Compound, Space group, Method, Remark, Enthalpy of mixing ΔH_mix from the Pm end members In5GaP6 and In5GaAs6 [meV per atom]
monoclinic In5GaAs3P3, Pm, PBEsol+D3(BJ), doubtful: it includes the strain energy of another functional's geometry, 5.196